{"formula": "Cs2LiScCl6", "sg": "Fm-3m", "case": "under 1 GPa pressure", "xc": "r²SCAN", "remark": "without LO-TO splitting", "maximum zone-center phonon frequency (no LO-TO splitting) [cm⁻¹]": 307}
{"formula": "Zn3Ag", "sg": "Cmmm", "case": "in the Cd3Ag lattice", "xc": "PBEsol", "remark": "without LO-TO splitting", "maximum zone-center phonon frequency (no LO-TO splitting) [cm⁻¹]": 80}